First-principles data

We ran r²SCAN+rVV10 on wurtzite GaN co-doped with Be (8.33% of cation sites) and Si (8.33% of cation sites) (cell and ions relaxed to zero stress, single Ga40Be4Si4N48 SQS cell) and found that its effective coordination number around Ga is 3.9, its average bond length l_av of Ga is 1.936 Å, its effective coordination number around Be is 3.9, its average bond length l_av of Be is 1.801 Å, its effective coordination number around Si is 4.0 and its average bond length l_av of Si is 1.776 Å.

When PtF5(ads) on Pt(111) is calculated with r²SCAN+rVV10//rev-vdW-DF2 (remark: the same calculation in rev-vdW-DF2 missed its lab check), the surface binding energy of the adsorbate, E_b (negative if bound) is -4.24 eV and the formation energy (reference species: Pt(s), HF(g), H2(g)) is 3.75 eV.

When the gas-phase reaction AsMe2(SH) → AsMe2 + SH is calculated with ωB97M-V//PBE0-D3(BJ) (remark: not checked against measurements), the bond dissociation energy at 298 K (as an enthalpy) is 269.5 kJ/mol, the reaction Gibbs energy, Δ_rG, at T = 298 K and p = 1 bar is 225 kJ/mol, the reaction Gibbs energy, Δ_rG, at T = 500 K and p = 1 bar is 195 kJ/mol and the reaction Gibbs energy, Δ_rG, at T = 700 K and p = 1 bar is 165 kJ/mol.

We ran r2SCAN on the (H_i–Mg_Ga) defect complex in hexagonal gallium nitride (charge 0, Cs symmetry, local vibrational mode: the 3rd highest of 4, a bend or wag of H across its bond to N) and found that its wave number within the harmonic approximation is 995 cm-1.

When Fe_Zr in monoclinic zirconia (charge 0, spin 2, about C1 symmetry, nucleus: O with 1 Fe at 2.03 Å and 2 Zr at 2.08 to 2.14 Å, 2.03 Å from the atom with the most spin) is calculated with PBEsol on HSE06 geometries (remark: the ground state is unsure), the isotropic hyperfine parameter a for ¹⁷O is -18.0 MHz, the ¹⁷O dipolar hyperfine coupling T (A∥ = a_iso + 2T) is -3.47 MHz, the C_Q(¹⁷O) is -2.45 MHz and the spin density integrated over the atom's Voronoi cell is 0.194 electrons.

When the 180° domain wall on (100) in polar orthorhombic (Pca21) Hf0.5Zr0.5O2 (with the tetragonal pattern kept and the polar layers in register, cations ordered in planes that alternate along c, at -2% biaxial strain across the polar axis) is calculated with PBEsol (remark: not checked against measurements), the domain wall formation energy (DWE) is 255 mJ/m², the barrier to translate the whole wall by one step with each O remaining in its original cation tetrahedron is 81.6 mJ/m² and the polarisation change across the wall, with oxygen remaining in its cation tetrahedron is 121.3 μC/cm2.

When a periodic (001) heterostructure of rutile-structured TiO2 and SnO2 (1 and 1 cation planes in turn, stress-free, space group Cmm2) is calculated with PBEsol (remark: not checked against measurements), the frequency of the lowest optical mode at Γ in the 24-atom cell without LO-TO splitting is 52 cm-1 and the highest optic-mode wavenumber at the Brillouin-zone centre (cell of 24 atoms, LO–TO splitting omitted) is 769 cm-1.

We ran RPBE ΔSCF on r²SCAN+rVV10 geometries on a C atom (bonded to 3 H and C; one of 2 alike) of intact adsorbed 3-hexyne on adsorbate-free Mo(110) (adsorbate coverage of 0.89 per nm²) (remark: its lab check passed, but had no case like this) and found that its C 1s XPS peak position on a Fermi-referenced binding-energy scale calibrated with one measured line is 284.88 eV.

We ran r²SCAN+rVV10 on initially bare Si0.5Ge0.5(100), with buckled dimers (p(2×2)), after adsorbing 6.5 Br per nm² (1.23 nm² cell) (remark: from a provisional projection; one random arrangement of the alloy) and found that its mean ICOHP of the intact back bonds to Ge, Si before the modification (surface Ge bonded to 1 Br of the added atoms) is -4.74 eV and its mean ICOHP of the intact back bonds to Ge, Si after the modification (surface Ge bonded to 1 Br of the added atoms) is -5.06 eV.

We ran LAK on N-for-O substitution in the TiN(111)/a-HfO2/TiN(111) stack (excess O: 5.2 nm⁻²) (site coordinated to 1 Hf and 3 Ti, 1.3 Å from the electrode's surface plane at interface 1, 8.6×10¹³ cm⁻²) (remark: one site in one model; includes a wider rearrangement of the stack; not checked against measurements) and found that its defect formation energy, E_F set by the metal electrode, μ from the total energies of the N2 and O2 molecules is 0.36 eV.

We ran optB88-vdW//r²SCAN+rVV10 on an inhibitor layer of CF3C2H4SH (bound by CF3C2H4SH + NH2* → C3H4SF3* + NH3) on a-Si3N4 with 4.3 NH2/nm² and 4.3 NH/nm² (simulation cell cross-section 1.16 nm²) (remark: r2SCAN+rVV10 missed its lab check on layers' densities and losses; one patch of a glass that a learned potential made; the slab has a lower form; this layer may not form) and found that its saturation coverage, until sites run out or further molecules gain over 0.6 eV less than the first is 3.4 molecules per nm².

When the reaction H2 → H* + H* (dissociative adsorption) on adsorbate-free Cu(111) (periodic surface cell, 0.88 nm²) is calculated with r²SCAN+rVV10 (remark: not checked against measurements), the precursor-state adsorption energy before reaction (negative = bound) is -0.04 eV, the reaction energy with the separated reactants as the zero of energy, to the product is -0.35 eV and the energy change from the separated reactants to the product, at the best site located is -0.73 eV.

We ran PBE0-D3(BJ)//ωB97X-D3(BJ) on gaseous OsS⁺ (sextet, cation of: osmium monosulfide) (remark: a ground state's spin is unsure) and found that its E_elec(S = 3/2) − E_elec(S = 5/2) is 0.30 eV.

When a C atom (in CH3; bonded to 3 H, and to 3 Ru of the surface) of reacted Hf(MeCp)2Me(OMe) (split into C13H17HfO (on Ru) and CH3 (on Ru)) on adsorbate-free Ru(0001) (adsorbate coverage of 0.63 per nm²) is calculated with r²SCAN on r²SCAN+rVV10 geometries (remark: other products may be lower), the C Bader charge (ground state) is -0.49 e, the Bader charge on core-ionised C, counting the hole's positive charge is -1.20 e and the adsorbate Bader electron gain in the core-hole state (overstates charge transfer) is 0.74.

When the C54-TiSi2(111) slab with one Nb atom substituted at the Ti site 1.8 Å below its Si-terminated surface (lattice constants ordered a < b < c) is calculated with r²SCAN+rVV10 on rescaled rev-vdW-DF2 geometries (remark: the same calculation in rev-vdW-DF2 missed its lab check on pure metals; the clean surface is partly reconstructed), the Nb_Ti defect formation energy with chemical potentials from solid Nb and solid Ti is 0.14 eV.

When the gas-phase reaction Hf(MeCp)2(CH3)2 + Si(O)(OSiH3)2 → Hf(OSi(CH3)(OSiH3)2)(MeCp)2(CH3) (second reactant: a molecular model of a silanone, which is an Si=O; surface modeled: silica) is calculated with ωB97X-D3(BJ), the Hirshfeld charge of the hafnium atom in the product is 0.58 e and the Hirshfeld partial charge on Si at the reaction center of the product is 0.53 e.

When the gas-phase dissociative electron attachment e⁻ + APTES → CH3CH2OSi(O)(OCH2CH3)CH2CH2CH2NH2 + C2H5⁻ (parent molecule: (3-aminopropyl)triethoxysilane) is calculated with PBE0-D3(BJ)//ωB97X-D3(BJ) (remark: not checked against measurements), the E_th (thermochemical, 0 K) is 4.04 eV.

We ran B2GP-PLYP-D3(BJ)//ωB97X-D3(BJ) on the gas-phase dissociative ionization e⁻ + B(vinyl)3 → B(vinyl)2⁺ + C2H3 + 2 e⁻ (remark: not checked against measurements) and found that its E_th (thermochemical, 0 K) is 10.78 eV.

We ran optB88-vdW//rev-vdW-DF2 on BHBr2(ads) on W(110) (remark: the same calculation in rev-vdW-DF2 missed its lab check; some starts fell apart, so it may be short-lived) and found that its surface binding energy of the adsorbate, E_b (negative if bound) is -2.69 eV and its formation energy relative to HBr(g), BH3(g) and H2(g) is -4.25 eV.

When the reaction O-Ru(C5H5)* + H2O → O-Ru(OH)* + CpH (co-reactant's ligand exchange; following O-H* + RuCp2 → O-Ru(C5H5)* + CpH; the grafted Ru is bonded to one O and one OH of the surface) on α-cristobalite SiO2(101) surface with a single-silanol density of 4.9 nm⁻² (periodic surface cell, 1.63 nm²) is calculated with transition-state theory on ωB97M-V//r²SCAN+rVV10 (remark: r2SCAN+rVV10 missed its lab check on barriers; a lower path may exist; a spin crossing wasn't calculated; the products lie above the transition state), the lg(r/s⁻¹) per free surface site, gas → TS, 1 Torr, 200 °C is -7.7, the lg(r/s⁻¹) per free surface site, gas → TS, 1 Torr, 300 °C is -6.2, the lg(r/s⁻¹) per free surface site, gas → TS, 1 Torr, 400 °C is -5.1, the log₁₀ of the first-order rate constant for reaction from the adsorbed state, in s⁻¹, at 100 °C is -10.7, the log₁₀ of the first-order rate constant for reaction from the adsorbed state, in s⁻¹, at 200 °C is -5.9 and the log₁₀ of the first-order rate constant for reaction from the adsorbed state, in s⁻¹, at 300 °C is -2.9.

When the aqueous conversion of [RuO3(OH)2]²⁻ (trigonal bipyramidal, triplet) to [RuO3(OH)2]²⁻ (trigonal bipyramidal, singlet) is calculated with ωB97M-V/SMD//B3LYP-D4 with no outer waters (remark: not checked against measurements), the standard Gibbs free energy change at 25 °C is 58.6 kJ/mol.

When As_C in zinc-blende silicon carbide (q = +1, n_def = 1 × 10²⁰ cm⁻³, no scattering by free carriers) is calculated with r²SCAN + T-matrix and Boltzmann transport (remark: this method missed its lab check on dopants that give free carriers), the mean phonon-defect scattering rate τ⁻¹ at 2 THz from the mass perturbation V_M alone is 0.38 ns⁻¹, the mean phonon-defect scattering rate τ⁻¹ at 3 THz from the mass perturbation V_M alone is 2.5 ns⁻¹, the mean phonon-defect scattering rate τ⁻¹ at 4 THz from the mass perturbation V_M alone is 12 ns⁻¹, the mean phonon-defect scattering rate τ⁻¹ at 6 THz from the mass perturbation V_M alone is 210 ns⁻¹, the mean phonon-defect scattering rate τ⁻¹ at 8 THz from the mass perturbation V_M alone is 120 ns⁻¹ and the mean phonon-defect scattering rate τ⁻¹ at 12 THz from the mass perturbation V_M alone is 60 ns⁻¹.

When pseudomorphic Re on Pd(100) is calculated with rev-vdW-DF2 (remark: the same calculation in r2SCAN+rVV10 missed its lab check on wetting; the program warned about an electronic state), the layer-resolved formation energy per atom, ML 3, relative to unstrained bulk metal is 0.05 eV.

When Au substituting for Si at the Σ5 (001) twist grain boundary in diamond-cubic Si (substituting on the most compressed Si site, charge 0, one solute atom per 1.48 nm²) is calculated with r2SCAN (remark: not checked against measurements), the segregation energy relative to a substitutional site in bulk Si (negative = favorable segregation) is -0.72 eV.

We ran HSE06 ΔSCF on r²SCAN geometries on a Zn atom (neighbours O at 2.04, 2.06, 2.17 and 2.21 Å; H at 1.65 Å; nearest metal Zn at 2.96 Å; 1.65 Å from the defect) at interstitial H (charge -1; as H on metal; nearest metals Zn at 1.7 Å, Zn at 1.8 Å, In at 2.8 Å, Zn at 2.9 Å and Zn at 3.1 Å) in amorphous In-Zn oxide (In:Zn = 1:1) (remark: not checked against measurements; a learned potential made the glass; usually not the lowest form at this charge; without the cell's charged background, about 0.2 eV higher per unit of positive charge) and found that its Zn 2p core-level binding energy shift relative to the Zn average in the defect-free film is -0.08 eV.

We ran B2GP-PLYP-D3(BJ)//ωB97X-D3(BJ) on the gas-phase dissociation AuMe(N2) → Au(N2) + CH3 (remark: not checked against measurements; a ligand is only loosely held, with no true bond) and found that its bond dissociation energy (BDE) at 0 K is 3.22 eV.

When the Σ25 (534)[11-2] symmetric tilt grain boundary in rock-salt TiN is calculated with RPBE (remark: not checked against measurements), the GB energy is 2.174 J m⁻².

When the reaction CH3NH2* → CH3NH* + H* on Al-terminated Al3Ti(110) is calculated with harmonic transition-state theory on r²SCAN+rVV10//rev-vdW-DF2 (remark: the same calculation in rev-vdW-DF2 missed its lab check on barriers), the lg(k_fwd/s⁻¹) at 200 °C is 1.7, the lg(k_fwd/s⁻¹) at 300 °C is 3.7, the lg(k_fwd/s⁻¹) at 400 °C is 5.2, the log10 of the reverse reaction rate per site in s⁻¹ at unit coverages and 300 °C is 0.6 and the base-10 logarithm of the reactive sticking coefficient at 300 °C is -3.4.

When the gas-phase dissociation AlMe(SiH3)⁻ → AlMe + SiH3⁻ is calculated with ωB97M-V//ωB97X-D3(BJ) (remark: not checked against measurements), the ΔE of dissociation at 0 K is 1.29 eV.

We ran B2GP-PLYP-D3(BJ)//ωB97X-D3(BJ) on the gas-phase dissociative electron attachment e⁻ + GeMe3(OSiH3) → GeMe2(OSiH3) + CH3⁻ (remark: not checked against measurements) and found that its E_th (thermochemical, 0 K) is 3.45 eV.

We ran transition-state theory on r²SCAN+rVV10 on the reaction MoCl5 → MoCl4* + Cl* at a full inhibitor layer of pivalic acid (bound by tBuCOOH + OH* → C5H9O2* + H2O; 3.6 per nm²), less one molecule per cell, on amorphous Al2O3 with 7.2×10¹⁴ OH/cm² (lateral cell area 1.11 nm², under 10 Pa of gas) (remark: not checked against measurements; a surface atom is drawn up, over an unknown barrier; from a constrained structure, not a true saddle; in the adsorbed product the ligand only bridges to the surface; one patch of a glass that a learned potential made; other bonds change too; the constraint may raise the top; the slab has a lower form; with estimated vibrations) and found that its log10 of the net rate per site in s⁻¹ at 250 °C, for this reaction in the absence of competing ones is -1.9, its log10 of the net rate per site in s⁻¹ at 400 °C, for this reaction in the absence of competing ones is -2.0 and its log10 of the net rate per site in s⁻¹ at 550 °C, for this reaction in the absence of competing ones is -2.3.

We ran DD-PBE0 on HSE06 geometries on the (N_O–N_O) defect complex in monoclinic hafnium oxide (P2_1/c, no. 14) (charge -1, spin 1/2, on the O site with 4 Hf at a mean 2.20 Å and the O site with 4 Hf at a mean 2.20 Å, about Ci symmetry, nucleus: Hf with 6 O at 2.04 to 2.26 Å and 1 N at 2.17 Å, 2.17 Å from the atom with the most spin, mean of 2 alike) (remark: this charge is never the stable one) and found that its spin density integrated over the atom's Voronoi cell is 0.008 electrons.